Relaxed structures from a DFT study of Cd on Al's site at the P core of the 30° Shockley partial in AlP (F-43m)

They can include metastable forms and reference structures, such as a clean host or a free molecule. Learned potentials proposed many of the starting structures, and made any amorphous part.

The defect in the dipole's cell (Al287CdP288, charge +1), relaxed in r2SCAN:
576
Lattice="20.7067 -18.9869 0.9243 19.6401 18.9869 -0.847 0 0 15.4947" pbc="T T T"
P 12.066 9.077 -0.36
Al 27.741 9.873 -0.306
P 16.602 5.923 -0.197
P 23.32 5.914 -0.164
Al 18.841 6.703 -0.165
Al 25.543 6.709 -0.217
P 18.815 9.071 -0.183
P 25.519 9.07 -0.227
Al 14.318 9.859 -0.25
Al 21.051 9.856 -0.177
P 14.344 12.241 -0.233
Al 16.597 13.023 -0.159
Al 23.282 13.009 -0.177
P 21.159 2.753 -0.081
Al 23.379 3.549 -0.102
Al 16.667 3.556 -0.129
P 21.05 12.222 -0.148
P 16.657 15.4 -0.08
P 23.297 15.368 -0.107
Al 18.914 16.204 -0.054
Al 14.715 0.405 0.025
Al 21.279 0.387 0.04
P 12.567 -0.441 0.095
Al 25.943 -2.772 0.233
Al 12.55 -2.815 0.257
P 28.293 -6.709 0.376
Al 10.364 -6.096 0.427
P 10.405 -3.785 0.42
P 30.556 -3.48 0.376
Al 30.537 -5.889 0.465
P 8.102 -6.767 0.568
Al 5.874 -2.814 0.65
P 5.894 -0.482 0.711
Al 32.832 -2.759 0.772
Al 3.794 0.404 0.901
P 39.789 -0.406 1.012
P 33.031 -0.382 1.121
Al 37.58 0.399 1.062
P 4.108 2.768 1.167
Al 6.391 3.554 1.266
P 6.417 5.938 1.323
Al 33.345 3.641 1.402
P 33.36 5.99 1.446
P 9.334 -0.64 1.519
Al 8.681 6.682 1.507
P 11.03 2.713 1.622
P 31.108 2.934 1.597
Al 28.88 6.767 1.599
P 28.874 9.116 1.613
Al 10.942 9.889 1.555
Al 13.262 3.543 1.724
P 13.219 5.92 1.652
P 26.673 5.932 1.713
Al 15.463 6.704 1.726
P 15.45 9.08 1.699
Al 24.404 9.862 1.718
P 24.401 12.226 1.744
P 17.798 2.76 1.83
P 24.506 2.756 1.84
Al 20.029 3.547 1.845
Al 26.711 3.569 1.776
P 19.967 5.915 1.781
Al 22.198 6.704 1.772
P 22.173 9.07 1.757
Al 17.695 9.863 1.751
P 17.71 12.237 1.78
Al 19.952 13.028 1.798
P 29.049 -0.411 1.949
Al 11.375 0.369 1.945
P 20.003 15.401 1.877
Al 22.248 16.207 1.858
P 15.727 -0.396 2.027
P 22.425 -0.409 1.981
Al 17.945 0.395 1.987
Al 24.639 0.391 1.961
Al 31.108 0.648 1.975
P 18.093 -16.215 2.112
Al 20.338 -15.417 2.083
P 20.329 -3.56 2.105
Al 15.847 -2.764 2.128
Al 22.559 -2.776 2.115
P 20.396 -13.044 2.163
Al 22.643 -12.26 2.177
Al 15.953 -12.225 2.216
P 15.946 -9.863 2.242
P 22.658 -9.883 2.203
Al 18.181 -9.08 2.201
Al 24.903 -9.098 2.249
P 18.154 -6.713 2.184
P 24.894 -6.72 2.221
Al 20.388 -5.93 2.172
P 13.632 -3.567 2.219
P 27.1 -3.557 2.205
Al 13.674 -5.936 2.259
Al 27.138 -5.937 2.291
Al 9.232 -2.893 2.257
Al 29.343 -2.764 2.256
P 29.41 -9.909 2.385
Al 11.472 -9.103 2.37
P 11.456 -6.749 2.398
P 31.668 -6.701 2.429
Al 6.984 -5.956 2.514
Al 33.929 -5.95 2.62
P 6.995 -3.598 2.563
P 33.982 -3.569 2.695
Cd 7.262 0.418 2.664
Al 36.258 -2.792 2.789
P 2.75 -0.406 2.864
Al 0.545 0.399 2.908
P 36.46 -0.419 2.981
Al 34.273 0.398 3.045
P 7.567 2.875 3.207
P 34.408 2.772 3.299
Al 32.247 6.759 3.403
Al 9.826 3.503 3.491
Al 29.997 3.702 3.549
P 9.844 5.896 3.472
P 29.999 6.035 3.53
P 12.076 9.096 3.515
Al 12.076 6.709 3.568
P 25.528 9.082 3.645
Al 14.324 9.871 3.626
Al 27.752 9.889 3.562
P 14.342 12.252 3.645
P 14.405 2.755 3.7
P 27.837 2.773 3.708
Al 16.651 3.542 3.748
P 16.595 5.914 3.678
P 23.327 5.918 3.708
Al 18.835 6.7 3.71
Al 25.549 6.72 3.654
P 18.816 9.072 3.69
Al 21.054 9.862 3.696
P 21.064 12.232 3.725
Al 16.595 13.027 3.718
Al 23.3 13.028 3.695
P 21.164 2.756 3.791
Al 23.382 3.552 3.77
P 16.646 15.402 3.803
P 23.349 15.395 3.769
Al 18.9 16.203 3.824
P 19.093 -0.404 3.918
P 25.738 -0.414 3.928
Al 14.531 0.394 3.928
Al 21.306 0.39 3.909
Al 27.929 0.402 3.878
P 21.437 -16.213 4.014
Al 23.697 -15.426 4.03
Al 19.203 -2.771 4.034
P 12.276 -0.406 4.034
Al 17 -15.409 4.064
P 17.047 -13.038 4.138
P 23.757 -13.047 4.116
Al 19.286 -12.248 4.106
P 19.294 -9.876 4.135
Al 21.534 -9.092 4.136
P 21.514 -6.719 4.117
Al 17.034 -5.929 4.122
Al 23.754 -5.939 4.145
P 16.98 -3.562 4.06
P 23.699 -3.566 4.072
Al 12.483 -2.769 4.139
Al 25.935 -2.779 4.111
Al 26.009 -12.26 4.183
P 26.033 -9.877 4.199
Al 14.833 -9.083 4.19
P 14.808 -6.721 4.179
P 30.568 -3.48 4.247
P 12.606 -9.881 4.275
Al 28.285 -9.099 4.3
P 28.295 -6.705 4.25
Al 10.304 -5.908 4.315
Al 30.541 -5.89 4.338
P 10.251 -3.507 4.316
P 8.096 -6.739 4.435
Al 5.947 -2.782 4.567
Al 32.855 -2.78 4.629
P 6.128 -0.446 4.772
Al 3.939 0.388 4.8
P 39.745 -0.407 4.897
P 33.143 -0.418 4.974
Al 37.543 0.403 4.953
Al 31.084 0.65 4.96
P 4.123 2.769 5.034
Al 6.39 3.579 5.108
P 6.421 5.954 5.216
Al 33.358 3.639 5.258
P 33.364 5.989 5.321
P 31.13 2.918 5.449
Al 8.687 6.69 5.373
Al 10.943 9.893 5.43
P 10.986 2.695 5.513
P 13.207 5.902 5.53
Al 28.878 6.772 5.484
P 28.872 9.121 5.487
Al 13.241 3.521 5.61
Al 26.707 3.572 5.636
P 26.67 5.935 5.586
Al 15.455 6.694 5.601
Al 22.198 6.702 5.644
P 15.447 9.072 5.572
P 22.17 9.068 5.63
Al 17.693 9.858 5.624
Al 24.401 9.856 5.592
P 24.394 12.217 5.622
P 17.802 2.759 5.7
P 24.503 2.756 5.714
Al 20.032 3.547 5.716
P 19.968 5.914 5.653
P 17.711 12.232 5.651
Al 19.954 13.026 5.668
P 20.004 15.399 5.743
Al 22.244 16.212 5.717
P 15.74 -0.405 5.834
P 29.152 -0.374 5.807
Al 17.953 0.394 5.826
P 22.415 -0.41 5.868
Al 24.625 0.391 5.851
P 18.083 -16.213 5.989
Al 20.329 -15.414 5.957
P 20.393 -13.041 6.036
Al 22.639 -12.252 6.049
Al 20.388 -5.931 6.049
P 13.635 -3.579 6.049
P 20.328 -3.561 5.985
Al 15.849 -2.771 5.983
Al 22.558 -2.777 5.992
Al 11.22 0.379 6.05
Al 15.956 -12.225 6.089
P 15.948 -9.862 6.12
P 22.659 -9.876 6.077
Al 18.182 -9.081 6.077
Al 24.904 -9.092 6.125
P 18.154 -6.713 6.063
P 24.898 -6.714 6.096
Al 13.68 -5.944 6.115
P 27.115 -3.545 6.076
Al 29.359 -2.739 6.121
Al 11.471 -9.105 6.209
P 11.458 -6.751 6.198
Al 27.144 -5.929 6.165
P 29.411 -9.903 6.26
P 31.667 -6.697 6.306
Al 6.983 -5.996 6.401
Al 9.19 -2.887 6.385
Al 33.926 -5.943 6.5
P 6.979 -3.647 6.482
P 33.971 -3.557 6.586
Al 36.246 -2.781 6.671
P 2.732 -0.397 6.693
Al 7.076 0.403 6.747
Al 0.534 0.406 6.756
P 36.406 -0.404 6.878
Al 34.208 0.44 6.962
P 9.19 -0.579 7.078
P 7.496 2.747 7.065
P 34.397 2.796 7.181
P 9.809 5.867 7.346
Al 32.242 6.768 7.273
Al 9.791 3.472 7.375
Al 29.995 3.643 7.405
P 30.009 5.993 7.396
Al 12.058 6.687 7.44
P 12.066 9.079 7.388
Al 27.744 9.868 7.44
Al 25.543 6.709 7.53
P 25.52 9.071 7.52
Al 14.318 9.86 7.497
P 14.344 12.242 7.515
P 14.432 2.758 7.57
P 27.823 2.786 7.576
Al 23.379 3.549 7.645
Al 16.666 3.554 7.619
P 16.602 5.922 7.552
P 23.32 5.914 7.583
Al 18.841 6.704 7.583
P 18.817 9.074 7.565
Al 21.054 9.86 7.57
P 21.057 12.23 7.6
Al 16.597 13.023 7.589
Al 23.29 13.02 7.57
P 23.308 15.388 7.643
Al 27.985 0.434 7.713
P 21.159 2.753 7.666
P 16.655 15.4 7.669
Al 18.911 16.204 7.695
P 19.057 -0.402 7.794
P 25.785 -0.404 7.788
Al 14.689 0.401 7.779
Al 21.279 0.386 7.785
P 21.436 -16.209 7.883
Al 16.997 -15.407 7.943
Al 23.695 -15.417 7.889
P 16.964 -3.557 7.933
P 23.708 -3.561 7.945
Al 19.19 -2.769 7.907
P 12.527 -0.444 7.856
P 17.048 -13.037 8.013
P 23.754 -13.041 7.986
Al 19.287 -12.247 7.981
P 19.297 -9.876 8.009
Al 21.537 -9.091 8.011
P 21.519 -6.718 7.991
Al 17.025 -5.926 7.996
Al 23.758 -5.935 8.019
Al 12.554 -2.818 8.006
Al 25.944 -2.772 7.98
Al 26.004 -12.252 8.064
P 12.588 -9.86 8.145
P 26.031 -9.873 8.079
Al 14.823 -9.08 8.063
P 14.795 -6.715 8.054
P 28.293 -6.706 8.126
P 30.556 -3.479 8.124
Al 28.284 -9.099 8.176
Al 10.362 -6.076 8.181
Al 30.537 -5.888 8.214
P 10.396 -3.753 8.178
P 8.107 -6.771 8.314
Al 5.888 -2.797 8.425
Al 32.831 -2.759 8.519
P 5.922 -0.42 8.608
Al 3.767 0.422 8.678
P 39.778 -0.406 8.769
Al 37.571 0.401 8.813
P 33.029 -0.382 8.866
P 4.085 2.78 8.913
Al 6.366 3.546 8.989
Al 33.345 3.64 9.148
P 6.417 5.923 9.085
P 33.36 5.989 9.19
P 31.107 2.935 9.344
Al 8.68 6.676 9.254
Al 28.882 6.762 9.346
Al 10.94 9.884 9.304
P 9.251 -0.597 9.355
P 11.028 2.712 9.36
P 13.214 5.915 9.399
P 15.448 9.078 9.447
P 28.877 9.111 9.358
Al 13.266 3.541 9.472
Al 26.712 3.568 9.523
P 19.967 5.915 9.528
P 26.673 5.931 9.46
Al 15.461 6.702 9.474
Al 22.198 6.703 9.519
P 22.172 9.07 9.504
Al 17.693 9.861 9.499
Al 24.403 9.859 9.465
P 17.709 12.236 9.527
P 24.399 12.224 9.492
Al 19.952 13.027 9.546
P 17.799 2.759 9.577
P 24.506 2.756 9.586
Al 20.03 3.547 9.592
P 20.001 15.4 9.625
Al 22.243 16.206 9.607
P 22.427 -0.409 9.726
P 29.048 -0.411 9.697
Al 11.357 0.379 9.716
Al 17.945 0.394 9.73
Al 24.64 0.391 9.707
Al 31.106 0.649 9.721
Al 20.333 -15.414 9.832
P 15.727 -0.4 9.767
P 18.089 -16.214 9.861
P 20.392 -13.042 9.912
Al 22.638 -12.257 9.927
Al 18.181 -9.081 9.947
P 18.155 -6.714 9.93
Al 20.388 -5.93 9.919
P 20.329 -3.561 9.851
Al 15.853 -2.768 9.873
Al 22.56 -2.776 9.861
Al 15.953 -12.226 9.962
P 15.947 -9.864 9.987
P 22.656 -9.881 9.953
Al 24.899 -9.094 10.004
P 24.892 -6.717 9.973
Al 13.68 -5.942 10.004
Al 27.137 -5.937 10.04
P 13.639 -3.574 9.962
P 27.1 -3.557 9.953
Al 9.226 -2.904 10.033
Al 29.342 -2.764 10.005
P 29.407 -9.915 10.135
Al 11.474 -9.108 10.112
P 11.462 -6.753 10.138
P 31.666 -6.705 10.178
Al 6.987 -5.984 10.26
P 7.002 -3.625 10.31
Al 33.927 -5.953 10.367
P 33.979 -3.571 10.443
Al 7.243 0.389 10.388
Al 36.253 -2.793 10.536
P 2.734 -0.407 10.623
P 36.45 -0.419 10.729
Al 0.528 0.403 10.665
Al 34.266 0.398 10.793
P 7.545 2.714 10.912
P 34.405 2.772 11.048
Al 32.248 6.756 11.148
Al 9.827 3.452 11.239
P 9.819 5.852 11.218
Al 29.997 3.701 11.296
P 29.999 6.034 11.278
Al 12.061 6.682 11.316
P 12.065 9.075 11.262
Al 27.755 9.876 11.308
P 14.409 2.752 11.447
P 16.595 5.913 11.425
Al 25.549 6.717 11.401
P 18.817 9.073 11.437
P 25.528 9.079 11.392
Al 14.315 9.86 11.373
Al 21.055 9.864 11.444
P 14.337 12.243 11.391
Al 23.305 13.031 11.445
P 21.165 2.755 11.537
P 27.837 2.773 11.456
Al 16.654 3.542 11.496
Al 23.383 3.551 11.517
P 23.327 5.917 11.455
Al 18.836 6.701 11.457
P 21.068 12.236 11.472
Al 16.59 13.021 11.465
P 16.641 15.397 11.549
P 23.359 15.405 11.515
Al 27.928 0.402 11.625
Al 18.894 16.199 11.571
P 19.097 -0.405 11.66
P 25.737 -0.413 11.675
Al 14.545 0.39 11.671
Al 21.309 0.39 11.653
P 21.43 -16.211 11.764
Al 16.997 -15.408 11.813
Al 23.688 -15.422 11.784
P 16.983 -3.564 11.806
P 23.698 -3.564 11.82
Al 19.205 -2.772 11.78
P 12.294 -0.416 11.771
P 17.044 -13.037 11.887
P 23.751 -13.047 11.867
Al 26.005 -12.267 11.938
Al 19.283 -12.246 11.855
P 19.291 -9.874 11.883
P 26.032 -9.884 11.949
Al 14.834 -9.086 11.936
Al 21.531 -9.091 11.885
P 14.811 -6.725 11.926
P 21.512 -6.718 11.865
Al 17.036 -5.931 11.869
Al 23.751 -5.935 11.894
Al 12.496 -2.781 11.884
Al 25.934 -2.778 11.859
P 12.608 -9.886 12.018
P 28.294 -6.709 11.999
P 30.566 -3.483 11.995
Al 28.283 -9.103 12.05
Al 10.313 -5.929 12.059
Al 30.54 -5.893 12.086
P 10.268 -3.533 12.06
P 8.103 -6.754 12.18
Al 5.966 -2.795 12.293
Al 32.853 -2.782 12.378
P 6.229 -0.423 12.385
Al 3.963 0.382 12.525
P 39.727 -0.41 12.643
P 33.14 -0.419 12.723
Al 37.53 0.404 12.7
Al 31.082 0.65 12.709
P 4.123 2.756 12.78
Al 6.394 3.524 12.859
P 6.429 5.908 12.947
Al 33.356 3.64 13.007
P 33.363 5.989 13.069
Al 8.685 6.672 13.125
P 31.129 2.918 13.197
Al 28.877 6.77 13.233
P 28.872 9.118 13.238
Al 10.94 9.885 13.178
P 10.99 2.68 13.261
P 13.204 5.897 13.277
P 26.67 5.934 13.334
Al 15.453 6.692 13.348
P 15.445 9.069 13.318
Al 24.4 9.853 13.338
P 17.805 2.76 13.447
Al 13.244 3.516 13.357
Al 26.706 3.571 13.383
P 19.968 5.914 13.399
Al 22.199 6.701 13.39
P 22.17 9.067 13.376
Al 17.691 9.856 13.371
P 17.709 12.23 13.397
P 24.393 12.214 13.369
Al 19.952 13.024 13.415
P 24.502 2.756 13.461
Al 20.033 3.547 13.463
P 20.003 15.397 13.487
Al 22.244 16.21 13.466
P 15.756 -0.406 13.574
P 22.414 -0.409 13.616
P 29.15 -0.375 13.554
Al 17.964 0.394 13.57
Al 24.624 0.391 13.599
P 18.081 -16.213 13.737
Al 20.326 -15.413 13.709
P 20.326 -3.56 13.734
Al 15.853 -2.773 13.73
Al 22.556 -2.776 13.74
P 20.389 -13.04 13.785
Al 22.635 -12.252 13.802
Al 15.954 -12.224 13.839
P 22.656 -9.877 13.825
Al 18.18 -9.08 13.826
P 18.152 -6.712 13.812
P 24.897 -6.713 13.842
Al 20.386 -5.93 13.797
P 13.64 -3.582 13.798
P 27.114 -3.546 13.823
Al 11.25 0.359 13.786
P 15.946 -9.862 13.869
Al 24.901 -9.091 13.872
P 11.466 -6.767 13.942
Al 13.682 -5.948 13.862
Al 27.143 -5.929 13.912
Al 29.358 -2.739 13.868
P 29.409 -9.918 14.006
Al 11.474 -9.117 13.954
P 31.665 -6.704 14.053
Al 6.985 -6.005 14.14
Al 9.208 -2.916 14.119
Al 33.924 -5.947 14.247
P 6.987 -3.659 14.21
P 33.969 -3.561 14.333
Al 36.244 -2.783 14.418
P 2.736 -0.4 14.41
Al 0.537 0.404 14.485
Al 7.132 0.384 14.461
P 36.403 -0.405 14.628
Al 34.206 0.44 14.711
P 9.242 -0.615 14.769
P 7.509 2.731 14.816
P 34.396 2.797 14.93
Al 32.241 6.769 15.024
Al 9.801 3.461 15.131
P 9.812 5.86 15.095
P 30.008 5.994 15.147
Al 29.995 3.643 15.155
Al 12.057 6.685 15.19
P 14.435 2.76 15.318
P 27.823 2.786 15.324
P 19.057 -0.4 15.544
P 25.784 -0.404 15.536
Al 27.984 0.434 15.461
P 21.442 -16.211 15.628
Al 16.996 -15.406 15.692
Al 23.706 -15.428 15.651
P 23.756 -13.05 15.729
Al 19.286 -12.247 15.731
P 21.518 -6.718 15.739
Al 17.023 -5.924 15.746
P 16.962 -3.555 15.684
P 23.707 -3.561 15.692
Al 19.189 -2.768 15.656
P 17.047 -13.036 15.762
Al 26.008 -12.264 15.798
P 19.296 -9.875 15.757
P 26.033 -9.881 15.814
Al 14.821 -9.078 15.813
Al 21.535 -9.091 15.76
P 14.792 -6.713 15.806
Al 23.757 -5.934 15.766
P 12.587 -9.859 15.897
Al 28.284 -9.103 15.92
